rev-vdW-DF2 predicts that LaLu2Zn in #99 (remark: doubtful: it includes the strain energy of another functional's geometry) has an E_form of -0.12 eV per atom.